| Crystal | Symmetry | Functional | Calculated VBM–CBM gap [eV] |
|---|---|---|---|
| Ti3Br7Cl | Cm | HSE06 | 1.08 |
| Rb2AcScS4 | P2/m | r²SCAN+rVV10 | 2.33 |